{"formula": "sodium palladium rhodium selenide (Na2PdRh2Se6)", "sg": "C2/m, No. 12", "xc": "DFT-HSE06", "theoretical smallest valence-to-conduction band separation at the same k-point [eV]": 1.33, "theoretical energy gap including spin-orbit interaction [eV]": 1.06}
{"formula": "rubidium lanthanum indium sulfide (Rb3La2InS6)", "sg": "C2/m, No. 12", "xc": "r2SCAN+rVV10", "theoretical smallest valence-to-conduction band separation at the same k-point [eV]": 2.48}
{"formula": "IrK2H2F8", "sg": "P21/c, No. 14", "xc": "DFT-HSE06", "theoretical smallest valence-to-conduction band separation at the same k-point [eV]": 2.44}
{"formula": "AlAg2SbTe4", "sg": "I-4, No. 82", "xc": "DFT-HSE06", "theoretical smallest valence-to-conduction band separation at the same k-point [eV]": 1.37, "theoretical energy gap including spin-orbit interaction [eV]": 0.93, "theoretical direct band gap with SOC [eV]": 1.10}
{"formula": "C18H28CoF6O6", "sg": "P-1, No. 2", "xc": "DFT-HSE06", "theoretical smallest valence-to-conduction band separation at the same k-point [eV]": 3.76}
{"formula": "Fr2NaAl3F12", "sg": "R-3m", "xc": "DFT-HSE06", "theoretical smallest valence-to-conduction band separation at the same k-point [eV]": 9.09, "theoretical energy gap including spin-orbit interaction [eV]": 8.93, "theoretical direct band gap with SOC [eV]": 8.93}
{"formula": "lithium bismuth fluoride (LiBiF6)", "sg": "R-3, No. 148", "xc": "DFT-HSE06", "theoretical smallest valence-to-conduction band separation at the same k-point [eV]": 5.22, "theoretical energy gap including spin-orbit interaction [eV]": 5.20, "theoretical direct band gap with SOC [eV]": 5.25}
{"formula": "sodium copper magnesium selenide (NaCuMgSe2)", "sg": "P2/c, No. 13", "xc": "DFT-HSE06", "theoretical smallest valence-to-conduction band separation at the same k-point [eV]": 3.30, "theoretical energy gap including spin-orbit interaction [eV]": 3.09}
{"formula": "sodium calcium technetium nitride (NaCa2TcN4)", "sg": "Pmn21, No. 31", "xc": "DFT-r2SCAN", "theoretical smallest valence-to-conduction band separation at the same k-point [eV]": 2.57}
{"formula": "gadolinium americium sulfide (Gd3AmS6)", "sg": "P21/m, No. 11", "xc": "DFT-r2SCAN", "theoretical smallest valence-to-conduction band separation at the same k-point [eV]": 0.17, "theoretical energy gap including spin-orbit interaction [eV]": 0.00}
{"formula": "radium cerium tantalum oxide (Ra2CeTaO6)", "sg": "C2/m, No. 12", "xc": "DFT-HSE06", "theoretical smallest valence-to-conduction band separation at the same k-point [eV]": 2.49}
{"formula": "cesium strontium zinc fluoride (Cs3SrZn2F9)", "sg": "P-3m1, No. 164", "xc": "DFT-HSE06", "theoretical smallest valence-to-conduction band separation at the same k-point [eV]": 7.29, "theoretical energy gap including spin-orbit interaction [eV]": 7.28}
{"formula": "YBr2Cl", "sg": "C2/m", "xc": "DFT-HSE06", "theoretical smallest valence-to-conduction band separation at the same k-point [eV]": 5.04, "theoretical energy gap including spin-orbit interaction [eV]": 4.95}
{"formula": "terbium zinc arsenide (TbZn3As3)", "sg": "P63/mmc, No. 194", "xc": "DFT-HSE06", "remark": "4f levels left out", "theoretical smallest valence-to-conduction band separation at the same k-point [eV]": 1.35}
{"formula": "cesium thallium iodide (CsTlI4)", "sg": "P21/c, No. 14", "xc": "r2SCAN+rVV10", "theoretical smallest valence-to-conduction band separation at the same k-point [eV]": 1.39, "theoretical energy gap including spin-orbit interaction [eV]": 1.26}
{"formula": "RaFeBr4", "sg": "I4122", "xc": "DFT-HSE06", "theoretical smallest valence-to-conduction band separation at the same k-point [eV]": 3.61, "theoretical energy gap including spin-orbit interaction [eV]": 3.52}
{"formula": "barium lanthanum plutonium oxide (Ba2LaPuO6)", "sg": "P21/c, No. 14", "xc": "DFT-HSE06", "theoretical smallest valence-to-conduction band separation at the same k-point [eV]": 3.24}
{"formula": "Tl2AgC2O6", "sg": "C2/m, No. 12", "xc": "DFT-HSE06", "theoretical smallest valence-to-conduction band separation at the same k-point [eV]": 1.77, "theoretical energy gap including spin-orbit interaction [eV]": 1.74}
{"formula": "PoS2", "sg": "C2/m, No. 12", "xc": "r2SCAN+rVV10", "theoretical smallest valence-to-conduction band separation at the same k-point [eV]": 1.66, "theoretical energy gap including spin-orbit interaction [eV]": 0.83}
{"formula": "Sc(ClO4)2(OH)·H2O", "sg": "P21/c, No. 14", "xc": "DFT-HSE06", "theoretical smallest valence-to-conduction band separation at the same k-point [eV]": 6.56, "theoretical energy gap including spin-orbit interaction [eV]": 6.56}
{"formula": "Ac2ScInO6", "sg": "P21/c", "xc": "DFT-HSE06", "theoretical smallest valence-to-conduction band separation at the same k-point [eV]": 5.82, "theoretical energy gap including spin-orbit interaction [eV]": 5.45, "theoretical direct band gap with SOC [eV]": 5.74}
{"formula": "lanthanum phosphide (LaP5)", "sg": "P21/m, No. 11", "xc": "DFT-r2SCAN", "theoretical smallest valence-to-conduction band separation at the same k-point [eV]": 0.92}
{"formula": "Al3Na4Ge3O12Br sodalite", "xc": "DFT-HSE06", "theoretical smallest valence-to-conduction band separation at the same k-point [eV]": 5.47, "theoretical energy gap including spin-orbit interaction [eV]": 5.33, "theoretical direct band gap with SOC [eV]": 5.33}
{"formula": "thallium nickel fluoride (TlNiF6)", "sg": "P-1, No. 2", "xc": "DFT-HSE06", "theoretical smallest valence-to-conduction band separation at the same k-point [eV]": 3.09, "theoretical energy gap including spin-orbit interaction [eV]": 2.77}
{"formula": "ZnMnO5P", "sg": "C2/c, No. 15", "xc": "DFT-HSE06", "theoretical smallest valence-to-conduction band separation at the same k-point [eV]": 2.77}
{"formula": "Sr3SeF3", "sg": "R-3", "xc": "DFT-HSE06", "theoretical smallest valence-to-conduction band separation at the same k-point [eV]": 1.59, "theoretical energy gap including spin-orbit interaction [eV]": 1.32}
{"formula": "AlNaSeS", "sg": "Cc, No. 9", "xc": "DFT-HSE06", "theoretical smallest valence-to-conduction band separation at the same k-point [eV]": 4.15, "theoretical energy gap including spin-orbit interaction [eV]": 4.11}
{"formula": "sodium lithium copper bromide (NaLi2CuBr4)", "sg": "I-42m, No. 121", "xc": "DFT-HSE06", "theoretical smallest valence-to-conduction band separation at the same k-point [eV]": 4.03, "theoretical energy gap including spin-orbit interaction [eV]": 4.00}
{"formula": "Ca3SnI8", "sg": "R-3m", "xc": "r2SCAN+rVV10", "theoretical smallest valence-to-conduction band separation at the same k-point [eV]": 3.14, "theoretical energy gap including spin-orbit interaction [eV]": 2.76}
{"formula": "Ga2GeSe", "sg": "I-42d, No. 122", "xc": "GW (G0W0@r2SCAN)", "theoretical smallest valence-to-conduction band separation at the same k-point [eV]": 1.24, "Z(VBM)": 0.76, "renormalisation factor Z at the conduction-band minimum": 0.77, "theoretical energy gap including spin-orbit interaction [eV]": 1.15, "theoretical direct band gap with SOC [eV]": 1.15}
{"formula": "copper iron titanium sulfide (Cu2FeTi3S8)", "sg": "R-3m, No. 166", "xc": "DFT-HSE06", "theoretical smallest valence-to-conduction band separation at the same k-point [eV]": 0.21}
{"formula": "Fe2PdO5", "sg": "C2/c", "xc": "DFT-HSE06", "theoretical smallest valence-to-conduction band separation at the same k-point [eV]": 2.05}